When (N2)_Te in free-standing monolayer 2H-MoTe2 is calculated with r2SCAN+rVV10 (remark: such values missed their lab check), the (-/0) thermodynamic transition level above the valence band edge is 0.95 eV, the (-/0) thermodynamic transition level below the conduction band edge is 0.23 eV and the ε(0/-1) − E_vac is -4.13 eV.
When NH2 on hydroxylated β-Ga2O3(010) (5.8 terminal and 5.8 bridging OH per nm²) (adsorbed as the whole molecule, 0.73 per square nanometre) is calculated with ωB97M-V//r2SCAN+rVV10 (remark: not checked against measurements), the adsorption energy (negative if bound) is -0.83 eV.
We ran r2SCAN-D4//ωB97X-D3(BJ) on the gas-phase dissociative electron attachment e⁻ + MoCl2Br → MoCl2 + Br⁻ (remark: not checked against measurements) and found that its thermochemical onset at 0 K is 0.13 eV.
When the gas-phase dissociative electron attachment e⁻ + GeFI2 → GeFI⁻ + I is calculated with PBE0-D3(BJ)//ωB97X-D3(BJ) (remark: not checked against measurements), the thermochemical onset at 0 K is -0.45 eV.
We ran optB88-vdW//rev-vdW-DF2 on SiBrCl3_ads → SiCl3_ads + Br_ads on silicon-terminated NbSi2(10-12) (remark: the same calculation in rev-vdW-DF2 missed its lab check) and found that its forward activation barrier from the adsorbed reactant is 0.39 eV and its apparent activation barrier, referenced to the gas-phase reactant is -0.16 eV.
When the mean line of the regular O atoms inside the amorphous Al2O3 in a stack of Al2O3 on As-terminated GaAs(001) is calculated with PBEsol on HSE06 geometries (remark: one small model of the interface), the standard deviation of the site-resolved initial-state O 1s XPS shifts is 0.49 eV.
We ran LAK on r2SCAN geometries on a Zn atom (neighbours O at 1.86, 1.97, 2.01 and 2.06 Å; H at 1.85 Å; nearest metal Zn at 2.81 Å; 1.85 Å from the defect) at interstitial H (charge 0; as H on metal; nearest metals Zn at 1.9 Å, In at 2.7 Å, Ga at 2.9 Å, Ga at 3.2 Å and In at 3.2 Å) in amorphous InGaZnO4 (remark: a learned potential made the glass; the structure isn't a minimum in HSE06; the isotropic part lacks core polarization; this form is never the stable one in HSE06) and found that its zinc-67 isotropic hyperfine constant is -68.4 MHz, its smallest-magnitude principal value of the ⁶⁷Zn hyperfine tensor is -53.2 MHz, its principal ⁶⁷Zn hyperfine coupling constant of intermediate magnitude is -68.4 MHz and its principal ⁶⁷Zn hyperfine coupling constant of largest magnitude is -83.6 MHz.
When the reaction of HfI4 with SiH4 to form Hf(SiH3)I3 and HI in the gas phase is calculated with ωB97X-D3(BJ), the ΔSr(T = 298 K, P = 1 bar) is 30.2 J/(mol K) and the zero-point energy correction to the reaction enthalpy is -6.5 kJ mol⁻¹.
We ran PBEsol ΔSCF on r2SCAN+rVV10 geometries on a Cl atom (bonded to Ta, and to Si of the surface) of intact adsorbed TaCl5 on pristine (010) facet of Pnma NiSi (smallest lattice constant b) (coverage = 0.89/nm2) (remark: not checked against measurements; the thin slab distorts; the surface is metastable, as it has a lower form; at best metastable, as a reacted form is lower) and found that its Cl 2p3/2 BE shift (adsorbate-free surface's work function added, ref. Ta-bound Cl in TaCl5 gas, 2.32 Å from its non-H neighbor) is -1.41 eV.
When a neutral In atom on Ga's site in bare GaAs(001)c(4×4)α slab (1.28 nm² surface cell) is calculated with rev-vdW-DF2//r2SCAN+rVV10 (remark: r2SCAN+rVV10 missed its lab check), the energy change on moving the atom from the ninth layer to the top layer is -0.21 eV, the segregation energy from the ninth atomic layer to the third atomic layer (negative if favourable) is -0.16 eV, the segregation energy from the ninth atomic layer to the fifth atomic layer (negative if favourable) is 0.00 eV and the segregation energy from the ninth atomic layer to the seventh atomic layer (negative if favourable) is -0.02 eV.
When the reaction SiH2Cl2(g) → SiHCl2* + H* (dissociative adsorption) at the two atoms of one dimer (bare Si and bare Si) on clean silicon (001) 2×1 surface under an equibiaxial in-plane strain of +3.0% (2.51 nm² surface cell) is calculated with transition-state theory on RPBE//r2SCAN+rVV10 (remark: r2SCAN+rVV10 missed its lab check on barriers), the log10(rate/s⁻¹) per free site from the gas at 1 Torr, 400 °C is -1.4, the log10(rate/s⁻¹) per free site from the gas at 1 Torr, 600 °C is -0.8, the log10(rate/s⁻¹) per free site from the gas at 1 Torr, 800 °C is -0.3 and the log10(rate/s⁻¹) per free site from the gas at 1 Torr, 1000 °C is 0.0.
We ran r2SCAN on HSE06 geometries on the point defect O(N) in sinoite (disilicon dinitride oxide) (charge 0, spin 1/2, about C1 symmetry, nucleus: O with 2 Si at 1.62 Å, 3.48 Å from the atom with the most spin) (remark: this charge is never the stable one; in a test radical the isotropic part was over 25% off the all-electron value) and found that its isotropic ¹⁷O hyperfine constant A_iso is -9.40 MHz and its b(¹⁷O) in A∥ = a + 2b is -1.69 MHz.